DFT results

rev-vdW-DF2 predicts that an ordered monolayer of the carboxylic acid C12H25NO2 (R-COOH → RCOO* + H*, R = 11-aminoundecyl, H* on a surface anion) on unmodified HfO2(001) in the monoclinic phase (remark: this kind of calculation missed its lab check; at one density or more, includes a rearrangement of the surface) has a packing density with the lower energy per molecule (2.53 vs. 3.79) of 2.53 molecules/nm².